r²SCAN run on Ru₃Al₂Si₃ (P1̄) finished: mean Bader atomic volume of ruthenium = 20.4 Å^3, mean Bader atomic volume of aluminum = 6.2 Å^3, mean Bader atomic volume of silicon = 12.5 Å^3
r²SCAN run on In₇Ga₂ (P3̄1m) finished: zz component of the Ga electric-field-gradient tensor in its principal axis system = 7.35 ×10²¹ V/m², (V_xx − V_yy)/V_zz at the Ga site = 0.00, absolute value of eQV_zz/h at the gallium nucleus = 30.4 MHz, highest NQR transition frequency for Ga = 15.2 MHz
r²SCAN run on TiV₆Fe₂ (C2/m) finished: largest on-site spin moment (sphere-integrated) = 1.38 μB
r²SCAN run on RhPtCuGa (F4̄3m) finished: modulus of rigidity (G) = 71.2 GPa, elastic modulus (E) = 192 GPa, Poisson coefficient = 0.35, ρ = 13.3 g/cc, B = 217 GPa, A_U = 1.3
r²SCAN+U+rVV10 run on Rb₂NaVCl₆ (Fm3̄m) finished: magnetic moment per atom = 0.2 μB per atom
r²SCAN run on WPd₂Au (R3̄m) finished: W 5d electron count per atom (filled states) = 4.8, DOS-weighted average of E − E_F over occupied W 5d states = -2.97 eV, Pd 4d electron count per atom (filled states) = 9.2, DOS-weighted average of E − E_F over occupied Pd 4d states = -3.19 eV, Au 5d electron count per atom (filled states) = 9.7, DOS-weighted average of E − E_F over occupied Au 5d states = -4.44 eV
r²SCAN run on Ti₃CrIr₂ (Cmmm) finished: real dielectric function ε_1(633 nm) = 8.1, Im(ε) at 633 nm = 41
r²SCAN+rVV10 run on KS₃ (P2₁/c) finished: electron effective mass for density of states calculations = 2.3 m0, conduction band effective density of states N_c at room temperature = 8.8e+19 per cm³, energy difference between the first and second conduction bands = 0.00 eV, hole effective mass = 2.2 m0, valence-band density-of-states effective mass = 2.7 m0, effective density of states in the valence band at room temperature = 1.1e+20 per cm³
r²SCAN run on V₂WMn (P4/mmm) finished: PDOS(E_F) of vanadium 3d orbitals per eV per atom of V = 0.37, PDOS(E_F) of tungsten 5d orbitals per eV per atom of W = 0.24, PDOS(E_F) of manganese 3d orbitals per eV per atom of Mn = 0.31
r²SCAN run on SrCaGa4 (Imm2) finished: ratio of absorption cross-section to particle volume for a small sphere suspended in water at wavelengths of 400 to 700 nm = 9.4 μm²/μm³, ratio of absorption cross-section to particle volume for a small sphere suspended in water at wavelengths of 700 to 1350 nm = 3.5 μm²/μm³
r²SCAN+rVV10 run on C15H10BBrF2N2 (P-1) finished: electron effective mass m* = 3.90 m0
r²SCAN run on Eu₃Y(PO₄)₄ (Cm) finished: E_above_hull = 5 meV atom⁻¹, atomization energy per atom = 5.95 eV atom⁻¹, ρ = 5.12 g/cc